DFT results

Experiment gives CsI (Pm-3m) a = 4.57 Å (CsCl type, 298 K).
Task: estimate the vdW-DF-cx result for B2 CsI.
Answer: cell parameter a 4.516 angstrom